DFT results

N impurity in a Σ3(110) twist boundary of BCC Mo, interstitially segregated, 1.19 solute atoms per square nanometre by DFT (r2SCAN) => minimum N-Mo internuclear distance 2.02 Å, q_Bader(N solute) -1.55 e, additional expansion perpendicular to the boundary plane vs. the clean boundary 0.05 Å